Al vacancy with 2 added H atoms near the amorphous Al2O3/amorphous InGaZnO4 interface, a-Al2O3 side of interface 1, d = 1.8 Å
functional: HISS
remark: one site in one model; includes a wider rearrangement of the stack; not checked against measurements
energy required to remove 2 H as free atoms, with E_F at the CBM of amorphous InGaZnO4: 7.08 eV